Simulation summary

Compound; Symmetry; Case; Theory; Remark; Result
clean GaN(10-10); -; "surface Ga atom (bonded to 3 N, and to O of the adsorbate; level with the adsorbate-free surface's top heavy atom; one of 2 alike) beside reacted RuO4 (split into O3Ru (on Ga and N) and O (on Ga)), adsorbed at an areal density of 1.01/nm²"; PBEsol ΔSCF on r2SCAN+rVV10 geometries; "its lab check passed, but had no case like this; other products may be lower"; gallium 2p3/2 core-electron binding energy shift (ΔCEBE) from the same level in the substrate 0.20 eV
Al3Lu; Pm-3m; interstitial N next to a vacancy of Lu; DFT (r2SCAN); -; "defect relaxation volume (216-site supercell) -6.3 Å^3; shortest defect–Al distance 1.97 Å; offset of the N atom from the centre of the vacant lattice site 1.95 Å; net atomic charge of the N defect atom from Bader analysis -2.70 e"
amorphous In-Zn oxide (In:Zn = 2:1); -; "In atom (bonded to 5 O; to 6 O without the defect; 3.41 Å from the defect) at an O vacancy holding one H (charge +1; as H on metal; the missing O was bonded to 3 In; nearest metals In at 2.1 Å, In at 2.2 Å, In at 2.5 Å, Zn at 3.1 Å and Zn at 3.1 Å)"; DFT (r2SCAN); "not checked against measurements; a learned potential made the glass; without the cell's charged background, about 0.2 eV higher per unit of positive charge; with the core hole its sign may differ"; "In 1s XPS binding energy shift (initial-state approximation) referenced to the mean of all In sites in the defect-free film 0.43 eV; In 1s binding energy shift in the initial-state approximation, relative to the same atom without the defect 0.23 eV"
a-In–Ga–Zn–O with cation ratio In:Ga:Zn = 3:2:1; -; In atom (bonded to 6 O at 2.16 to 2.29 Å), melt-quench model no. 3, without defects; LAK on r2SCAN geometries; "such values missed their lab check, which had only other elements; a learned potential made the glass"; QCC C_Q for In-115 -159 MHz
non-crystalline HfSiO4; -; reaction Hf-O + H2S → Hf-SH + H-O of one molecule with one Hf-O bond, r(Hf–O) = 2 Å, θ(Hf–O–Si) = 164°, one bond selected for low E_TS, attacked Hf CN = 6 (O), leaving O CN = 1 (Si) + 1 (Hf); rev-vdW-DF2 on r2SCAN+rVV10 geometries; "barely checked against measurements; a learned potential made the glass; other bonds change too; probably about 0.2 eV too low, to judge by coupled cluster on molecules; the search is unsure in glasses with a metal; the attacked bond doesn't fully break; a higher saddle may lie on the way"; "saddle-point energy (isolated molecule + pristine glass taken as zero) -0.13 eV; E_a (from the molecule's lowest state next to the bond) 0.72 eV"
diamond cubic elemental silicon; -; Bi–Si defect pair (Bi(Si)–Si(i)), charge 0, spin 1/2, about Cs symmetry, nucleus: Si with 4 Si at 2.33 to 2.41 Å, 3.22 Å from the atom with the most spin, mean of 2 alike; r2SCAN on HSE06 geometries; -; spin-up minus spin-down electron count in the atom's Voronoi cell 0.017 electrons
β-phase Si3N4 (0001) surface with areal densities of 6.0 NH2/nm² and 6.0 NH/nm²; -; band of the C-H stretch of CH3 bonded to N (one mode per cell) at the reacting site after the step N-Hf(NH2)(NEtMe)2* + NH3 → N-Hf(NH2)2(NEtMe)* + HNEtMe (earlier: Hf(NEtMe)4 binds at N-H and loses NEtMe as HNEtMe, then NH3 replaces the grafted group's NEtMe with NH2, releasing HNEtMe), lateral cell size 1.5 nm²; DFT-PBEsol; "such values missed their lab check in r2SCAN+rVV10; the product may have lower forms"; ω_harm 2882 cm⁻¹
amorphous HfO2 on amorphous In3GaZn2O8; -; "O vacancy with added NH (charge +6; 0.7 Å into the amorphous In3GaZn2O8 from the interface; nearest its centre are H at 1.2 Å, N at 1.2 Å and O at 1.3 Å) in a stack"; PBEsol on HSE06 geometries; "atoms' shifts narrowly missed their lab check; one small model of the interface; includes a wider rearrangement of the stack; atoms move off their sites; the passivant doesn't stay bonded at the defect; a lower structure may be missing"; "defect-induced initial-state ΔE_B(O 1s) for one atom at a distance of 1.3 Å from the defect center 3.60 eV; defect-induced initial-state ΔE_B(O 1s) for one atom at a distance of 1.6 Å from the defect center 3.63 eV; defect-induced initial-state ΔE_B(O 1s) for one atom at a distance of 2.0 Å from the defect center 1.97 eV; defect-induced initial-state ΔE_B(O 1s) for one atom at a distance of 2.1 Å from the defect center 0.71 eV; defect-induced initial-state ΔE_B(Zn 2p) for one atom at a distance of 2.6 Å from the defect center 1.12 eV; defect-induced initial-state ΔE_B(In 3d) for one atom at a distance of 2.8 Å from the defect center 0.98 eV"